Ca2Ag in P-62m, (10-10) surface, 7.1 Å film | r²SCAN+SOC (remark: doubtful) | density of states within about 0.2 eV of the Fermi level: 0.857 states/eV per atom
RhNiSi4 in R-3m | OFR2 | density of states within about 0.2 eV of the Fermi level: 0.183 states/eV per atom
Ti₂Te in No. 139, (100)-oriented surface, 8.7 Å film | mBEEF | density of states within about 0.2 eV of the Fermi level: 0.923 states/eV per atom
WRu3 in I4/mmm, (100) surface, 3.8 Å film | HSE | density of states within about 0.2 eV of the Fermi level: 0.807 states/eV per atom
Z phase (NbCrN) | HISS | density of states within about 0.2 eV of the Fermi level: 0.293 states/eV per atom
Pd₄AuZn₅ in No. 123, (110)-oriented surface, 4.1 Å film | GGA-PBEsol | density of states within about 0.2 eV of the Fermi level: 0.408 states/eV per atom
Ge2SbTe4 in C2/m, (110) surface, 11.6 Å film | r²SCAN+SOC | density of states within about 0.2 eV of the Fermi level: 0.279 states/eV per atom
MoNiB₂ in No. 11 | OFR2 | density of states within about 0.2 eV of the Fermi level: 0.260 states/eV per atom
Co2ZrGe2 in I4/mmm | r²SCAN+rVV10 | density of states within about 0.2 eV of the Fermi level: 0.517 states/eV per atom
Ti₃Co₂Ga₃ in No. 189, (101̄0)-oriented surface, 17.1 Å film | HSE | density of states within about 0.2 eV of the Fermi level: 0.406 states/eV per atom
YNiZn₃ in No. 11, (001)-oriented surface, 13.0 Å film | vdW-DF | density of states within about 0.2 eV of the Fermi level: 0.657 states/eV per atom
SrCoSi in No. 129, (100)-oriented surface, 7.7 Å film | GGA-PBEsol | density of states within about 0.2 eV of the Fermi level: 0.774 states/eV per atom